Simulation summary

lead(II) bromide [P6$_3$mc], neutral Br-on-Pb antisite defect (Br$_{Pb}$), 24-atom supercell by rev-vdW-DF2 -> mean outward shift of the defect site's first shell of neighbours 0.045 Å, largest shift of a host atom 0.077 Å
Pb$_3$ZrTi$_2$O$_9$ [Pmm2], neutral missing Ti atom (v$_{Ti}$), 30-atom supercell by DFT (PBE) -> mean outward shift of the defect site's first shell of neighbours 0.341 Å, largest shift of a host atom 1.124 Å
Ba$_2$TiSnO$_6$ [Fm-3m], neutral missing O atom (v$_{O}$), 30-atom supercell by DFT-LDA -> mean outward shift of the defect site's first shell of neighbours -0.002 Å, largest shift of a host atom 0.244 Å
MoSTe [P-3m1], neutral missing Mo atom (v$_{Mo}$), -0.8% biaxial strain in the (0001) plane of the ordered structure, 24-atom supercell by PBE+D3(BJ) -> mean outward shift of the defect site's first shell of neighbours -0.067 Å, largest shift of a host atom 0.151 Å
Sn$_2$GeSiO$_8$ [Cmm2], neutral Si-on-Sn antisite defect (Si$_{Sn}$) (site 2 of 2), 24-atom supercell by DFT (PBE) -> mean outward shift of the defect site's first shell of neighbours -0.175 Å, largest shift of a host atom 0.218 Å
W$_3$MoSi$_8$ [Immm], neutral missing Si atom (v$_{Si}$) (site 2 of 3), 36-atom supercell by DFT (PBE) -> mean outward shift of the defect site's first shell of neighbours -0.034 Å, largest shift of a host atom 0.153 Å
chalcopyrite ZnSnP2 [I-42d], neutral Zn-on-P antisite, 32-atom cell by DFT (PBEsol) -> mean outward shift of the defect site's first shell of neighbours 0.121 Å, largest shift of a host atom 0.341 Å
Ca4PBiO [I4mm], neutral P vacancy, 35-atom cell by DFT (PBE) -> mean outward shift of the defect site's first shell of neighbours 0.053 Å, largest shift of a host atom 0.241 Å
InGa$_4$AlN$_6$ [P3m1], neutral missing Ga atom (v$_{Ga}$) (site 1 of 4), 36-atom supercell by DFT (PBE) -> mean outward shift of the defect site's first shell of neighbours 0.269 Å, largest shift of a host atom 0.283 Å
cubic spinel zinc gallate, neutral missing Ga atom (v$_{Ga}$), 28-atom supercell by DFT (PBE) -> mean outward shift of the defect site's first shell of neighbours 0.182 Å, largest shift of a host atom 0.200 Å
2H-molybdenum disulphide, neutral missing Mo atom (v$_{Mo}$), 24-atom supercell by PBE+D3(BJ) -> mean outward shift of the defect site's first shell of neighbours -0.017 Å, largest shift of a host atom 0.028 Å
PbMg2S3O12 [P63/m], neutral Mg vacancy, 36-atom cell by DFT (PBE) -> mean outward shift of the defect site's first shell of neighbours 0.485 Å, largest shift of a host atom 0.930 Å
Al6PAs3Sb2 [Pmm2], neutral Sb vacancy (site 1 of 2), 24-atom cell by DFT-LDA -> mean outward shift of the defect site's first shell of neighbours -0.334 Å, largest shift of a host atom 0.506 Å
SnSi4C5 [R3m], neutral Si vacancy (site 1 of 4), 30-atom cell by DFT (PBE) -> mean outward shift of the defect site's first shell of neighbours 0.254 Å, largest shift of a host atom 0.410 Å
Au5CuSn6 [P-3m1], neutral Sn vacancy (site 1 of 3), 36-atom cell by DFT (PBEsol) -> mean outward shift of the defect site's first shell of neighbours -0.015 Å, largest shift of a host atom 0.094 Å
TiMo$_2$PtS$_8$ [P3m1], neutral missing S atom (v$_{S}$) (site 6 of 8), 36-atom supercell by PBE+D3(BJ) -> mean outward shift of the defect site's first shell of neighbours 0.021 Å, largest shift of a host atom 0.091 Å
W$_4$MoC$_5$ [Cm], neutral missing C atom (v$_{C}$) (site 4 of 5), 30-atom supercell by r2SCAN meta-GGA -> mean outward shift of the defect site's first shell of neighbours 0.023 Å, largest shift of a host atom 0.050 Å
Sn$_2$SeS$_3$ [P-3m1], neutral missing S atom (v$_{S}$), 36-atom supercell by PBE+D3(BJ) -> mean outward shift of the defect site's first shell of neighbours 0.059 Å, largest shift of a host atom 0.568 Å
IrCoNiSi$_6$ [Imm2], neutral Co-on-Ir antisite defect (Co$_{Ir}$), 36-atom supercell by DFT (PBEsol) -> mean outward shift of the defect site's first shell of neighbours -0.111 Å, largest shift of a host atom 0.128 Å
WMo3N4 [P-3m1], neutral Mo-on-W antisite, 32-atom cell by DFT-LDA -> mean outward shift of the defect site's first shell of neighbours 0.006 Å, largest shift of a host atom 0.009 Å
Hf$_6$ZrInN$_8$ [I4/mmm], neutral missing N atom (v$_{N}$) (next to 6 Hf), 32-atom supercell by DFT (PBEsol) -> mean outward shift of the defect site's first shell of neighbours 0.032 Å, largest shift of a host atom 0.042 Å
Mg$_3$La$_3$TlGa$_2$ [P3], neutral missing Ga atom (v$_{Ga}$) (next to 3 La and 6 Mg), 27-atom supercell by DFT (PBE) -> mean outward shift of the defect site's first shell of neighbours -0.022 Å, largest shift of a host atom 0.059 Å
WMoS2Te2 [P3m1], neutral S vacancy (next to 3 Mo), 24-atom cell by rev-vdW-DF2 -> mean outward shift of the defect site's first shell of neighbours -0.018 Å, largest shift of a host atom 0.049 Å
Ti2Zr3Al [R32], neutral Ti vacancy, 24-atom cell by DFT (PBEsol) -> mean outward shift of the defect site's first shell of neighbours 0.002 Å, largest shift of a host atom 0.346 Å
NbVC$_2$ [R-3m], neutral missing vanadium atom (Va$_{V}$), 28-atom supercell by DFT (PBEsol) -> mean outward shift of the defect site's first shell of neighbours 0.044 Å, largest shift of a host atom 0.091 Å
SnGe3Si2N8 [Pm], neutral Sn-on-Ge antisite (site 3 of 3), 28-atom cell by DFT (PBEsol) -> mean outward shift of the defect site's first shell of neighbours 0.146 Å, largest shift of a host atom 0.211 Å
Ge$_3$Si$_3$N$_8$ [P-6], neutral missing Ge atom (v$_{Ge}$), 28-atom supercell by r2SCAN meta-GGA -> mean outward shift of the defect site's first shell of neighbours 0.059 Å, largest shift of a host atom 0.224 Å
Na$_5$ReO$_6$ [C2/m], neutral missing Na atom (v$_{Na}$) (site 1 of 3), 36-atom supercell by DFT (PBE) -> mean outward shift of the defect site's first shell of neighbours 0.069 Å, largest shift of a host atom 0.339 Å
zinc-blende indium arsenide, neutral missing As atom (v$_{As}$), 32-atom supercell by DFT (PBEsol) -> mean outward shift of the defect site's first shell of neighbours -0.303 Å, largest shift of a host atom 0.303 Å
GaAlP2 [P-4m2], neutral P vacancy, 32-atom cell by DFT (PBE) -> mean outward shift of the defect site's first shell of neighbours -0.181 Å, largest shift of a host atom 0.245 Å
cuprite (copper(I) oxide), neutral missing O atom (v$_{O}$), 24-atom supercell by r2SCAN meta-GGA -> mean outward shift of the defect site's first shell of neighbours -0.328 Å, largest shift of a host atom 0.328 Å
tetragonal gamma-lithium aluminum oxide, neutral missing Al atom (v$_{Al}$), 32-atom supercell by DFT (PBEsol) -> mean outward shift of the defect site's first shell of neighbours 0.176 Å, largest shift of a host atom 0.312 Å